Calculated properties

SCAN predicts that Zr2Ti5C3N4 (space group R3m, #160) has a mean density of states in a window of roughly ±0.4 eV centred on E_F of 0.305 states/eV per atom.